Simulation summary

fcc Pt(100) on tetragonal Cu₂WS₄(001) / r2SCAN+rVV10 with HSE06 band edges (remark: this method failed a lab check: a barrier's change between two metals on one substrate) / n-type SBH: 0.953 eV / p-type SBH: 1.35 eV
TiSi₂(010) [Cmcm] on top of rhombohedral Ga₂O₃(0001) / r2SCAN+rVV10 / minimum interfacial distance: 2.14 Å / potential step due to the interface dipole: -0.257 eV
tetragonal ZnSnAs₂(110) on top of trigonal BaMg₂Sb₂(0001) / r2SCAN+rVV10 with HSE06 band edges / VBO (ZnSnAs₂ relative to BaMg₂Sb₂): -0.0666 eV / CBO (ZnSnAs₂ relative to BaMg₂Sb₂): -0.589 eV
P63/mmc MnSb(10-10) on I-42d CuAlS2(101) / r2SCAN+rVV10 / minimum interfacial distance: 2.51 Å / potential step due to the interface dipole: -0.274 eV
cubic Si(100) on top of tetragonal Ba₂ZnN₂(001) / r2SCAN+rVV10 with HSE06 band edges / VBO (Si relative to Ba₂ZnN₂): -0.0220 eV / CBO (Si relative to Ba₂ZnN₂): -0.0900 eV
β-WP₂(010) on top of cubic TiN(100) / r2SCAN+rVV10 / work of separation W_sep: 1.07 J/m^2 / minimum interfacial distance: 2.61 Å / contact potential across the interface: 2.23 eV
tetragonal Ba₃In₂O₆(001) on top of cubic InP(100) / r2SCAN+rVV10 / work of separation W_sep: 0.930 J/m^2 / minimum interfacial distance: 2.17 Å / potential step due to the interface dipole: -1.85 eV
Nb/InAs(100) interface / DFT (r2SCAN) / γ_int: -0.0672 J/m^2